{"formula": "TaNbN2", "sg": "Amm2", "xc": "GGA-PBE", "remark": "doubtful: it includes the strain energy of another functional's geometry", "relative energy vs. Pmma ordering [meV per atom]": 2.283}
{"formula": "KV3F10", "sg": "P63mc", "xc": "PBE+U", "magnetization M [μB per atom]": 0.43}